DFT results

Zr5Si (R32) | MACE-MPA-0 (machine-learned potential) | atomic volume 20.8 Å^3/atom